Calculated properties

Ca2Pd6Sb (calcium palladium antimonide) (C2/m, #12) / vdW-DF-C09 / average DOS within approximately ±0.4 eV of the Fermi level: 0.472 states/eV per atom
SrLa2Mg3Pd6Hg3 (F222, #22) / DFT-r2SCAN / formation energy from the elements: -0.63 eV atom⁻¹
Au-In compound Au5In (P4/mmm, #123), Ga replacing In (Ga_In), sublattice concentration 1/4 / PET-OMat-S (machine-learned potential) / ΔE_sub: 0.11 eV
Ti-Ta-Mo compound TiTaMo2 (Cmcm, #63), (110) slab, 10.3 Å slab / SOGGA / work function φ: 4.09 eV